DFT results

When RuCp2 adsorbed on chlorinated α-Al2O3(0001), with 5.1 terminal Cl and 5.1 bridging OH per nm² (adsorbed without dissociation, 0.73/nm²) is calculated with RPBE-D3//r²SCAN+rVV10 (remark: not checked against measurements), the adsorption energy E_ads (negative = exothermic) is -0.34 eV.
When C2H6 adsorbed on fluorinated rutile SnO2(110) with 4.7 terminal and 4.7 bridging F per nm² (adsorbed without dissociation, 0.78/nm²) is calculated with HSE06-D3//r²SCAN+rVV10 (remark: not checked against measurements; depends on the slab's thickness), the adsorption energy E_ads (negative = exothermic) is -0.24 eV.
When Ti(OiPr)4 adsorbed on bare Pd(111) (adsorbed without dissociation, 0.61/nm²) is calculated with vdW-DF2 (remark: the same calculation in r2SCAN+rVV10 missed its lab check), the adsorption energy E_ads (negative = exothermic) is -1.40 eV.
We ran RPBE//rev-vdW-DF2 on atomic I adsorbed on Ru(0001) precovered with 1.3 dmbd per nm² (1.59 nm² cell, dmbd: 2,3-dimethylbutadiene) (remark: the same calculation in rev-vdW-DF2 missed its lab check on clean surfaces) and found that its E_ads (negative if bound) is -2.80 eV.
We ran optB88-vdW//rev-vdW-DF2 on Si2H6 adsorbed on Mo(321) precovered with 3.0 (CH3)3CN per nm² (1.67 nm² cell) (remark: the same calculation in rev-vdW-DF2 missed its lab check on clean surfaces; an adsorbed state may be short-lived; only a state on top of the layer, and a chemisorbed one may have been missed; it may split as it lands; the layer has a lower arrangement that the search missed) and found that its E_ads (negative if bound) is -0.49 eV.
We ran r²SCAN+rVV10//rev-vdW-DF2 on adsorbed cyclo[C(CH2CH3)CH2CH2CH2CH] on the Al-terminated Ni2Al3(10-11) surface (remark: the same calculation in rev-vdW-DF2 missed its lab check) and found that its E_ads (negative if bound) is -1.60 eV and its formation energy referenced to gas-phase CH4 and H2 is 5.05 eV.
When Mo(C6H6)2 adsorbed on Si-terminated tetragonal MoSi2(112) precovered with 6.1 Cl per nm² (1.65 nm² cell) is calculated with optB88-vdW//rev-vdW-DF2 (remark: the same calculation in rev-vdW-DF2 missed its lab check on clean surfaces; the surface itself rearranges; includes a transfer of charge that depends on the cell, and is probably overstated; the search may have missed a lower arrangement of the layer; may include a further rebuilding of the surface), the E_ads (negative if bound) is -1.56 eV and the shift in adsorption energy vs. the clean surface (positive if weaker) is -0.41 eV.
We ran ωB97M-V//r²SCAN+rVV10 on Sn(NMe2)4 adsorbed on aminated monoclinic HfO2(001), with 3.8 bridging NH2 and 3.8 bridging OH per nm² (adsorbed without dissociation, 0.95/nm²) (remark: not checked against measurements; the surface is metastable, as it has a lower form; at best metastable, as a reacted form is lower in r2SCAN+rVV10) and found that its adsorption energy E_ads (negative = exothermic) is -1.40 eV.
We ran optB88-vdW//rev-vdW-DF2 on Al(MeCp) adsorbed on Al-terminated D023-ZrAl3(110) (remark: the same calculation in rev-vdW-DF2 missed its lab check) and found that its E_ads (negative if bound) is -1.84 eV and its ΔEf (vs. Al(s), CH4(g), H2(g)) is 5.26 eV.
We ran ωB97M-V//r²SCAN+rVV10 on Hf(NMe2)4 adsorbed on hydroxylated monoclinic ZrO2(-111), with 2.3 terminal OH, 2.3 bridging OH and 2.3 H2O per nm² (adsorbed without dissociation, 0.75/nm²) (remark: not checked against measurements; partly dissociated, with a bond stretched by over 18%; at best metastable, as a reacted form is lower in r2SCAN+rVV10; a bond of the surface opens) and found that its adsorption energy E_ads (negative = exothermic) is -2.06 eV.
We ran r²SCAN+rVV10 on SiMe4 adsorbed on Si(111), with one Cl on each top Si atom (adsorbed without dissociation, 0.87/nm²) (remark: not checked against measurements) and found that its adsorption energy E_ads (negative = exothermic) is -0.29 eV.
When RhCl(PF3)2 adsorbed on Rh(211) precovered with 5.6 Al per nm² (1.78 nm² cell) is calculated with RPBE//rev-vdW-DF2 (remark: the same calculation in rev-vdW-DF2 missed its lab check on clean surfaces; an adsorbed state may be short-lived; it may split as it lands), the E_ads (negative if bound) is -2.17 eV.
We ran optB88-vdW//rev-vdW-DF2 on NiCl2 adsorbed on the CH3CH(CH2)CH3-precovered (3.2 nm⁻²), Al/Ni-terminated NiAl(110) surface (slab area 0.94 × 10⁻¹⁴ cm² per cell) (remark: the same calculation in rev-vdW-DF2 missed its lab check on clean surfaces; it may split as it lands) and found that its E_ads (negative if bound) is -3.17 eV and its shift in adsorption energy vs. the clean surface (positive if weaker) is -0.08 eV.
When Ni(EtCp)2 adsorbed on Ni/Si-terminated NiSi(111) precovered with 5.2 Cl per nm² (slab area 1.54 × 10⁻¹⁴ cm² per cell) is calculated with RPBE//rev-vdW-DF2 (remark: the same calculation in rev-vdW-DF2 missed its lab check on clean surfaces; the layer rearranges into a higher form than its reference, and a lower one may exist; the search may have missed a lower arrangement of the layer), the E_ads (negative if bound) is 0.64 eV and the shift in adsorption energy vs. the clean surface (positive if weaker) is 1.23 eV.
When N2H4 adsorbed on Ir(111) already carrying 7.8 Cl adatoms per square nanometre (slab area 1.03 × 10⁻¹⁴ cm² per cell) is calculated with rev-vdW-DF2 (remark: this method missed its lab check on clean surfaces; the layer rearranges into a higher form than its reference, and a lower one may exist; the search may have missed a lower arrangement of the layer), the E_ads (negative if bound) is -2.22 eV and the shift in adsorption energy vs. the clean surface (positive if weaker) is -0.49 eV.
When AlH(CH3)2 adsorbed on Al-terminated RuAl(100) precovered with 2.5 acac per nm² (1.61 nm² cell, acac: acetylacetonate) is calculated with optB88-vdW//rev-vdW-DF2 (remark: the same calculation in rev-vdW-DF2 missed its lab check on clean surfaces), the E_ads (negative if bound) is -1.61 eV.
When HCl adsorbed on Al/Co-terminated CoAl(110) precovered with 6.6 H per nm² (0.91 nm² cell) is calculated with optB88-vdW//rev-vdW-DF2 (remark: the same calculation in rev-vdW-DF2 missed its lab check on clean surfaces), the E_ads (negative if bound) is -0.30 eV and the shift in adsorption energy vs. the clean surface (positive if weaker) is -0.02 eV.
When adsorbed H2O on Si-terminated NbSi2(10-12) carrying 13.7 pre-adsorbed O per nm² (slab area 1.53 × 10⁻¹⁴ cm² per cell) is calculated with optB88-vdW//rev-vdW-DF2 (remark: the same calculation in rev-vdW-DF2 missed its lab check on clean surfaces; the surface itself rearranges; the layer rearranges into a lower form than its reference; the layer has a lower arrangement that the search missed; may include a further rebuilding of the surface), the E_ads (negative if bound) is -1.10 eV and the shift in adsorption energy vs. the clean surface (positive if weaker) is -0.63 eV.
When Hf(NEtMe)4 adsorbed on bare GaAs(110) (adsorbed without dissociation, 0.55/nm²) is calculated with r²SCAN+rVV10 (remark: this method missed its lab check), the adsorption energy E_ads (negative = exothermic) is -1.77 eV.
We ran rev-vdW-DF2//r²SCAN+rVV10 on InMe3 adsorbed on amorphous Ta2O5 with 4.7 OH per nm² (coverage 0.79 per nm², intact) (remark: not checked against measurements; partly dissociated, with a bond stretched by over 18%; distant slab atoms move, so it may depend on the cell's size; one small patch, and a learned potential made the glass; the surface is metastable, as it has a lower form) and found that its adsorption energy E_ads (negative = exothermic) is -1.09 eV.
When TiCl4 adsorbed on the Al-terminated Al3Ti(110) surface precovered with 17.1 Al atoms/nm² (slab area 1.4 × 10⁻¹⁴ cm² per cell) is calculated with optB88-vdW//rev-vdW-DF2 (remark: the same calculation in rev-vdW-DF2 missed its lab check on clean surfaces; includes a transfer of charge that depends on the cell, and is probably overstated), the E_ads (negative if bound) is -0.68 eV.
When CH4 adsorbed on fluorinated bixbyite Y2O3(111), with 9.3 F per nm² (coverage 0.52 per nm², intact) is calculated with HSE06-D3//r²SCAN+rVV10 (remark: not checked against measurements; one of several forms of this termination), the adsorption energy E_ads (negative = exothermic) is -0.22 eV.
We ran RPBE-D3//r²SCAN+rVV10 on AlMe2(OiPr) adsorbed on fluorinated rutile TiO2(110), with 5.2 terminal F and 5.2 bridging F per nm² (adsorbed without dissociation, 0.87/nm²) (remark: not checked against measurements; depends on the slab's thickness; counts from the monomer, though the vapour can be largely dimers; the surface is metastable, as it has a lower form; at best metastable, as a reacted form is lower in r2SCAN+rVV10; a bond of the surface opens) and found that its adsorption energy E_ads (negative = exothermic) is -1.52 eV.
We ran optB88-vdW//rev-vdW-DF2 on Al(C2H5)2Cl adsorbed on Al/Cu-terminated θ-CuAl2(101) (remark: the same calculation in rev-vdW-DF2 missed its lab check) and found that its E_ads (negative if bound) is -1.53 eV and its E_f (vs. Al(s), CH4(g), HCl(g), H2(g)) is -0.03 eV.